compound & system & functional & remark & result \\
\hline
polar orthorhombic (Pca21) ZrO2 with Ge on 6.25% of the cation sites & (111) film at -2% biaxial strain, one quasi-random Zr30Ge2O64 cell, uniform polarization reversal through the tetragonal structure & r²SCAN+rVV10 & not checked against measurements & energy of the switched state relative to the initial state, with the dopant sites unchanged -2.6 meV per formula unit; spontaneous polarization Ps (half the switched charge along c) 45.5 μC/cm2; Ps along the film normal 27.3 μC/cm2 \\
polar Pca2₁ HfO2 containing Mg on 3.12% of cation sites together with compensating O-site vacancies on 1.56% of O sites & film orientation (111), biaxial strain +2%, one Hf31MgO63 SQS, switching path: uniform, polar ↔ spacer layer swap & r2SCAN & not checked against measurements & energy of the switched state relative to the initial state, with the dopant sites unchanged 11.1 meV per formula unit; spontaneous polarization Ps (half the switched charge along c) 43.2 μC/cm2 \\
polar orthorhombic (Pca21) HfO2 with Lu on 3.12% of the cation sites and Nb on 3.12% of the cation sites & stress-free, one quasi-random Hf30LuNbO64 cell, uniform polarization reversal with the polar and spacer layers swapping roles & PBEsol & not checked against measurements & energy of the switched state relative to the initial state, with the dopant sites unchanged 0.2 meV per formula unit; spontaneous polarization Ps (half the switched charge along c) 54.4 μC/cm2 \\
polar orthorhombic Hf0.5Zr0.5O2 (space group 29) with a cation-site Ti fraction of 6.25% & (001) film, +2% biaxial strain, Hf15Zr15Ti2O64 SQS cell, homogeneous polarization switching via the tetragonal phase & PBEsol & not checked against measurements; the tetragonal structure is no minimum here, so the path may pass by others & energy of the switched state relative to the initial state, with the dopant sites unchanged 2.6 meV per formula unit; spontaneous polarization Ps (half the switched charge along c) 44.1 μC/cm2 \\
polar orthorhombic Hf0.5Zr0.5O2 (space group 29) with a cation-site Ce fraction of 6.25% & film orientation (111), biaxial strain +2%, one Hf15Zr15Ce2O64 SQS, switching path: uniform, polar ↔ spacer layer swap & r²SCAN+rVV10 & not checked against measurements & energy of the switched state relative to the initial state, with the dopant sites unchanged 0.3 meV per formula unit; spontaneous polarization Ps (half the switched charge along c) 46.4 μC/cm2; Ps along the film normal 26.4 μC/cm2 \\
polar orthorhombic (Pca21) HfO2 with Y on 6.25% of the cation sites and Ta on 6.25% of the cation sites & stress-free, one quasi-random Hf28Y2Ta2O64 cell, uniform polarization reversal with the polar and spacer layers swapping roles & LDA & not checked against measurements & energy of the switched state relative to the initial state, with the dopant sites unchanged -1.6 meV per formula unit; spontaneous polarization Ps (half the switched charge along c) 56.4 μC/cm2 \\
polar Pca2₁ HfO2 containing Pb on 3.12% of cation sites together with compensating O-site vacancies on 1.56% of O sites & stress-free boundary conditions, one quasirandom Hf31PbO63 simulation cell, whole-cell polarization switching that swaps polar and spacer layers & PBEsol & not checked against measurements & energy of the switched state relative to the initial state, with the dopant sites unchanged 24.6 meV per formula unit; spontaneous polarization Ps (half the switched charge along c) 50.9 μC/cm2 \\
polar Pca2₁ HfO2 with cation-site Ta and anion-site N fractions of 3.12% and 1.56% respectively & stress-free boundary conditions, one quasirandom Hf31TaO63N simulation cell, whole-cell polarization switching that swaps polar and spacer layers & PBEsol & not checked against measurements & energy of the switched state relative to the initial state, with the dopant sites unchanged 5.4 meV per formula unit; spontaneous polarization Ps (half the switched charge along c) 54.9 μC/cm2 \\
wurtzite-type AlN with scandium substituted on 41.7% of the cation sites & unstressed, one Al28Sc20N48 SQS, uniform polarity inversion across the flat-layer hexagonal state & LDA & not checked against measurements & energy of the switched state relative to the initial state, with the dopant sites unchanged -2.4 meV per formula unit \\
polar Pca2₁ HfO2 containing Sr on 3.12% of cation sites together with compensating O-site vacancies on 1.56% of O sites & film orientation (001), biaxial strain 0%, one Hf31SrO63 SQS, switching path: uniform, polar ↔ spacer layer swap & r²SCAN+rVV10 & not checked against measurements & energy of the switched state relative to the initial state, with the dopant sites unchanged 21.9 meV per formula unit; spontaneous polarization Ps (half the switched charge along c) 49.7 μC/cm2 \\
Ga/Nb co-substituted Pca2₁ ZrO2 (Ga on 3.12% of cation sites, Nb on 3.12% of cation sites) & stress-free boundary conditions, one quasirandom Zr30GaNbO64 simulation cell, whole-cell polarization switching that swaps polar and spacer layers & LDA & not checked against measurements & energy of the switched state relative to the initial state, with the dopant sites unchanged -1.0 meV per formula unit; spontaneous polarization Ps (half the switched charge along c) 54.5 μC/cm2 \\
polar o-phase of HfO2 (Pca2_1) with Sn substituting 6.25% of the cations and 3.12% of the O sites left vacant without charge compensation & stress-free boundary conditions, one quasirandom Hf30Sn2O62 simulation cell, whole-cell polarization switching that swaps polar and spacer layers & LDA & not checked against measurements & energy of the switched state relative to the initial state, with the dopant sites unchanged 45.2 meV per formula unit; spontaneous polarization Ps (half the switched charge along c) 52.3 μC/cm2 \\